First-principles data

The (001) surface of BiFeOTe2 (P1) (ending in Te over Fe and, on the other side, ending in Te over Bi) was studied in r²SCAN, where its avg. surface energy γ$_{s}$ equals 0.095 J/m² and its average tensile surface stress (τ$_{11}$ + τ$_{22}$)/2 equals 0.5 N/m.

Within r²SCAN, the MgTaCoIr(111) surface (F$\bar{4}$3m) (outermost layer half a plane of Co, subsurface Ta and, on the other side, outermost layer half a plane of Co, subsurface Mg) is found to have an avg. surface energy γ$_{s}$ of 2.45 J/m² and an average tensile surface stress (τ$_{11}$ + τ$_{22}$)/2 of 2.0 N/m.